Calculated properties

Formula	Symmetry	System	Functional	Remark	Result
ordered Ge$_{0.75}$Si$_{0.25}$	P3m1, No. 156	bismuth on the silicon site (site 1 of 4), on 1 of 12 sublattice sites	PBEsol	doubtful	total magnetization of the cell 0.284 Bohr magnetons; maximum site-projected spin moment 0.023 Bohr magnetons
KCrC$_{4}$H$_{4}$O$_{10}$	C2/m, No. 12	neutral native chromium interstitial, 40 atoms/cell	LDA	-	total magnetization of the cell 8 Bohr magnetons; maximum site-projected spin moment 3.495 Bohr magnetons
Cs$_{4}$FeO$_{3}$	P-1, No. 2	neutral missing oxygen atom (7-fold site), 32 atoms/cell	r2SCAN+rVV10	doubtful: the moment doesn't fit the electron count, so bands are partly filled on this k-mesh	total magnetization of the cell 14.17 Bohr magnetons; maximum site-projected spin moment 3.257 Bohr magnetons
Cd$_{3}$Hg$_{2}$Se$_{2}$Te$_{3}$	Cm, No. 8	vanadium on the cadmium site (next to 4 Te), on 1 of 9 sublattice sites	r²SCAN	doubtful: the moment doesn't fit the electron count, so bands are partly filled on this k-mesh	total magnetization of the cell 2.75 Bohr magnetons; maximum site-projected spin moment 2.494 Bohr magnetons
Mg$_{3}$MnO$_{4}$	Cmmm, No. 65	neutral missing manganese atom, 32 atoms/cell	WC	-	total magnetization of the cell 4.982 Bohr magnetons; maximum site-projected spin moment 4.274 Bohr magnetons
Ruddlesden-Popper Sr2TiO4	I4/mmm	Br substituting for O (next to 1 Ti), 1 in 20	HSE06	doubtful	total magnetization of the cell 0.500 Bohr magnetons; maximum site-projected spin moment 0.222 Bohr magnetons
NiTl2OsO6	Fm-3m	Cr substituting for Ni, 1 in 4	SCAN+rVV10	not the ground state; doubtful: the moment doesn't fit the electron count, so bands are partly filled on this k-mesh	total magnetization of the cell 7.778 Bohr magnetons; maximum site-projected spin moment 2.661 Bohr magnetons
CaFeOSe	P21	neutral Se vacancy, 32-atom cell	EV93	-	total magnetization of the cell 0.001 Bohr magnetons; maximum site-projected spin moment 3.311 Bohr magnetons
stannite Cu2ZnGeS4	I-42m	V substituting for Ge, 1 in 4	PBEsol	-	total magnetization of the cell 1 Bohr magnetons; maximum site-projected spin moment 0.972 Bohr magnetons
GaSe	-	neutral selenium-on-gallium antisite defect in a sheet, 36 atoms/cell	r²SCAN	-	total magnetization of the cell 1 Bohr magnetons; maximum site-projected spin moment 0.273 Bohr magnetons
Pt$_{2}$AgS$_{4}$	P2/m, No. 10	arsenic on the sulfur site (next to 2 Ag and 2 Pt), on 1 of 16 sublattice sites	MVS	-	total magnetization of the cell 1.016 Bohr magnetons; maximum site-projected spin moment 0.328 Bohr magnetons
GaAl$_{3}$As$_{3}$Sb	P3m1, No. 156	neutral missing arsenic atom (next to 3 Al and 1 Ga), 32 atoms/cell	r²SCAN	doubtful: the moment doesn't fit the electron count, so bands are partly filled on this k-mesh	total magnetization of the cell 0.889 Bohr magnetons; maximum site-projected spin moment 0.094 Bohr magnetons
NaSrRu2O6	Pmc21	neutral Sr-on-Na antisite, 40-atom cell	HSE12	-	total magnetization of the cell 19 Bohr magnetons; maximum site-projected spin moment 1.547 Bohr magnetons
MgV$_{2}$O$_{4}$	I4$_{1}$/amd, No. 141	aluminum on the vanadium site, on 1 of 8 sublattice sites	HSE06	-	total magnetization of the cell 2 Bohr magnetons; maximum site-projected spin moment 1.632 Bohr magnetons
HfZr2TiO8	P-42m	neutral Li interstitial, 24-atom cell	r²SCAN	-	total magnetization of the cell 1 Bohr magnetons; maximum site-projected spin moment 0.450 Bohr magnetons
Pt$_{7}$Sn	Fm-3m, No. 225	nickel on the platinum site (next to 12 Pt), on 1 of 28 sublattice sites	PBEsol	doubtful	total magnetization of the cell 2.14 Bohr magnetons
Cr$_{9}$Li$_{2}$Si$_{16}$	C2, No. 5	intermediate defect pair	GAM	doubtful: the moment doesn't fit the electron count, so bands are partly filled on this k-mesh	total magnetization of the cell 5.697 Bohr magnetons; maximum site-projected spin moment 0.761 Bohr magnetons
KInP	C2/m, No. 12	neutral missing indium atom, 36 atoms/cell	AM05	doubtful	total magnetization of the cell 0.461 Bohr magnetons; maximum site-projected spin moment 0.144 Bohr magnetons
Ca$_{3}$ScCoO$_{6}$	R-3c, No. 167	magnesium on the cobalt site, on 1 of 4 sublattice sites	PBEsol	-	total magnetization of the cell 1 Bohr magnetons; maximum site-projected spin moment 0.278 Bohr magnetons
MgZrN$_{2}$	Pnma, No. 62	copper on the magnesium site, on 1 of 8 sublattice sites	SCAN+rVV10	-	total magnetization of the cell 0.999 Bohr magnetons; maximum site-projected spin moment 0.491 Bohr magnetons
Ag$_{3}$NbS$_{2}$Se$_{2}$	Cmm2, No. 35	molybdenum on the niobium site, on 1 of 4 sublattice sites	PBEsol+SOC	-	total magnetization of the cell 0.998 Bohr magnetons; maximum site-projected spin moment 0.732 Bohr magnetons; magnitude of the largest atomic orbital magnetic moment 0.048 Bohr magnetons
Ba$_{2}$LaCo$_{2}$TaO$_{8}$	P4/mmm, No. 123	neutral missing cobalt atom, 28 atoms/cell	HSE06	-	total magnetization of the cell 7.76 Bohr magnetons; maximum site-projected spin moment 2.498 Bohr magnetons
InGa$_{3}$Al$_{2}$N$_{6}$	Pmm2, No. 25	carbon on the nitrogen site (site 2 of 4), on 1 of 12 sublattice sites	OFR2	doubtful: the moment doesn't fit the electron count, so bands are partly filled on this k-mesh	total magnetization of the cell 0.620 Bohr magnetons; maximum site-projected spin moment 0.133 Bohr magnetons
ScSeCl	-	neutral missing scandium atom in a sheet, 36 atoms/cell	r2SCAN+D3(BJ)-ATM	-	total magnetization of the cell 1 Bohr magnetons; maximum site-projected spin moment 0.504 Bohr magnetons